DFT (PBE) run on SnSi3O8 [Fmm2], at 2 GPa (remark: doubtful) finished: harmonic mean of the directional hole effective masses = 2.031 m₀
MACE-MPA-0 (machine-learned potential) run on LiAgTa2O6 [No. 146], biaxially strained by -0.5% in the (0001) plane finished: E(ε) − E(0) = 0.430 meV per atom, ⟨σ_∥⟩ (tension positive) = -1.176 GPa
PBEsol+D3(BJ) run on Ga6Al2P7As [No. 156] finished: harmonic mean of the directional hole effective masses = 0.314 m₀
PET-OMat-S (machine-learned potential) run on Ca2MgPdHg [No. 44] finished: atomic volume = 26 A^3/atom
DFT (PBE) run on BaCd2P2 [P-3m1], +0.5% biaxial strain in the (11-20) plane finished: lowest q = 0 optical phonon frequency ν_opt (minus sign if imaginary) = 66.29 cm^-1
r2SCAN meta-GGA run on Li4TiCr3O8 [No. 12] finished: maximum site-projected spin moment = 2.850 μB
DFT (PBEsol) run on rutile SnO2 [P42/mnm], +3% uniaxial strain along [001] finished: ⟨ε_⊥⟩ = -1.079 %
PET-OMAD-S (machine-learned potential) run on Sc2InAlN4 [No. 123] finished: lowest q = 0 optical phonon frequency ν_opt (minus sign if imaginary) = -38.89 cm^-1
HSEsol run on Ge3Si [No. 186], biaxially strained by -2.4% in the (0001) plane finished: calculated direct band gap = 1.181 eV
DFT-LDA run on Ti4NbN5 [No. 12], biaxially strained by +2% in the (010) plane finished: calculated energy band gap = 0.0 eV
DFT-LDA run on B2NAs [P-6m2] finished: heat of formation = 0.6 eV per atom
PBE+U run on V3Pb4O13Se [No. 160] finished: total magnetic moment per atom = 0.1 μ_B/atom